{"compound": "Sn₂Ag₂Ba", "space_group": "No. 139", "system": "under biaxial strain of +1.5% in the (100) plane, other dimensions fixed", "method": "HSE06 hybrid DFT", "density of states within about 0.2 eV of the Fermi level [states/eV per atom]": 0.347, "energy relative to the unstrained cell [meV/atom]": 4.315, "mean in-plane stress, positive in tension [GPa]": 1.682}